DFT results

P-4m2 InAlP2 doped with 6.8×10^20 cm^-3 S on P sites (3.12% substitution), periodically doped ordered alloy, neutral impurities, r2SCAN cell parameters from before doping, excluding SOC; LAK on r²SCAN geometries (remark: the same calculation in HSE06 missed its lab check); theoretical doping-induced band gap change between the host-like band edges: 0.012 eV
P-4m2 GaAlAs2 doped with 1.4×10²¹ cm⁻³ S (6.25% of the As sites), periodically doped ordered alloy, neutral impurities, r2SCAN cell parameters from before doping, excluding SOC; HSE06 on r²SCAN geometries (remark: this method missed its lab check); theoretical doping-induced band gap change between the host-like band edges: -0.021 eV
InN (P63mc) with Te on 6.25% of the N sites (2.0×10²¹ cm⁻³), periodic array of neutral dopants, at the undoped r2SCAN lattice, no spin-orbit coupling; TASK on r²SCAN geometries (remark: the same calculation in HSE06 missed its lab check); theoretical doping-induced band gap change between the host-like band edges: -0.319 eV
GaAs (F-43m) at 6.25% Ca occupancy of the Ga site (1.4×10²¹ Ca atoms per cm³), neutral dopants arranged periodically, fixed undoped r2SCAN cell, without spin-orbit interaction; LAK on r²SCAN geometries (remark: the same calculation in HSE06 missed its lab check); theoretical doping-induced band gap change between the host-like band edges: 0.017 eV
bulk InSb (F-43m) in which 3.12% of the antimony sites are occupied by tin (impurity density 4.5×10²⁰ cm⁻³), neutral dopants in a periodic supercell, lattice constants fixed at the undoped r2SCAN+rVV10 values, without SOC; TASK on r²SCAN geometries (remark: the same calculation in HSE06 missed its lab check); theoretical doping-induced band gap change between the host-like band edges: -0.032 eV
anatase TiO2 (I41/amd) with Ta/(Ta+Ti) = 1.56% (4.6×10²⁰ cm⁻³), neutral dopants arranged periodically, fixed undoped r2SCAN cell, without spin-orbit interaction; DFT (r2SCAN) (remark: the same calculation in HSE06 missed its lab check); theoretical doping-induced band gap change between the host-like band edges: 0.035 eV
bulk InSb (F-43m) in which 6.25% of the indium sites are occupied by silicon (impurity density 9.0×10²⁰ cm⁻³), neutral dopants in a periodic supercell, lattice constants fixed at the undoped r2SCAN+rVV10 values, without SOC; TASK on r²SCAN geometries (remark: the same calculation in HSE06 missed its lab check); theoretical doping-induced band gap change between the host-like band edges: -0.171 eV
2H-phase WSe2 (P63/mmc) with 1% Te-for-Se substitution (dopant concentration 3.2×10²⁰ cm⁻³), layered bulk, periodic dopants (q = 0), undoped r2SCAN+rVV10 cell, w/o SOC; LAK on r²SCAN+rVV10 geometries (remark: the same calculation in HSE06 missed its lab check); theoretical doping-induced band gap change between the host-like band edges: -0.007 eV
B-doped GaN (P63mc, 1.39% of Ga sites substituted, 6.1×10²⁰ cm⁻³), neutral dopants arranged periodically, fixed undoped r2SCAN cell, without spin-orbit interaction; TASK on r²SCAN geometries (remark: the same calculation in HSE06 missed its lab check); theoretical doping-induced band gap change between the host-like band edges: -0.027 eV
S-doped Ge (Fd-3m, 3.4×10²⁰ cm⁻³, 0.781 at.% substitutional S), neutral dopants in a periodic supercell, undoped r2SCAN lattice parameters, without SOC, CBM taken at L; LAK on r²SCAN geometries (remark: not checked against measurements; its carriers are neither clearly free nor bound); theoretical doping-induced band gap change between the host-like band edges: 0.051 eV
BP (F-43m) at 6.25% S occupancy of the P site (2.7×10²¹ S atoms per cm³), neutral dopants arranged periodically, fixed undoped r2SCAN cell, without spin-orbit interaction; HSE06 on r²SCAN geometries (remark: this method missed its lab check); theoretical doping-induced band gap change between the host-like band edges: -0.033 eV
bulk AlP (F-43m) in which 1.56% of the phosphorus sites are occupied by tellurium (impurity density 3.8×10²⁰ cm⁻³), neutral dopants arranged periodically, fixed undoped r2SCAN cell, without spin-orbit interaction; HSE06 on r²SCAN geometries (remark: this method missed its lab check); theoretical doping-induced band gap change between the host-like band edges: -0.034 eV
BP (F-43m) with Si on 6.25% of the B sites (2.7×10²¹ cm⁻³), periodic array of neutral dopants, at the undoped r2SCAN lattice, no spin-orbit coupling; DFT (r2SCAN) (remark: the same calculation in HSE06 missed its lab check); theoretical doping-induced band gap change between the host-like band edges: -0.119 eV
2H-phase WS2 (P63/mmc) with 2.08% I-for-S substitution (dopant concentration 7.7×10²⁰ cm⁻³), layered bulk, periodic dopants (q = 0), undoped r2SCAN+rVV10 cell, w/o SOC; r²SCAN on r²SCAN+rVV10 geometries (remark: not checked against measurements; its carriers are neither clearly free nor bound); theoretical doping-induced band gap change between the host-like band edges: -0.083 eV
S-doped InN (P63mc, 2.78% of N sites substituted, 8.9×10²⁰ cm⁻³), neutral dopants arranged periodically, fixed undoped r2SCAN cell, without spin-orbit interaction; HSE06 on r²SCAN geometries (remark: this method missed its lab check); theoretical doping-induced band gap change between the host-like band edges: -0.030 eV
CdTe (F-43m) with Na on 6.25% of the Cd sites (9.0×10²⁰ cm⁻³), periodic array of neutral dopants, at the undoped r2SCAN+rVV10 lattice, no spin-orbit coupling; HSE06 on r²SCAN geometries (remark: this method missed its lab check); theoretical doping-induced band gap change between the host-like band edges: 0.113 eV